Calculated properties

## orthorhombic LiNbO<sub>3</sub> (Pbcm, orthorhombic)
r2SCAN shifted to the HSE06 gap results
long-wavelength refractive index: 2.21
optical dielectric constant: 4.88
index of refraction at 589 nm: 2.28
zero-frequency electronic birefringence Δn(0): 0.038
Δn at 589 nm: 0.047
Abbe number: 22
experiment: LiNbO3 (R3c): refractive index 2.2 (average index), electronic permittivity 4.5 (single crystal, at 1060 nm, square of refractive index at 1.06 um), size of the birefringence 0.0898 (single crystal, at 650 nm)